[HSE] Rb2LiSb in No. 63: formation energy per atom = -0.5 eV/atom
[HSE] bromellite (beryllium oxide), (11-20) in-plane biaxial strain of -0.75%: computed band gap = 9.6 eV [experiment: unstrained BeO (P63mc): band gap = 10.4 eV]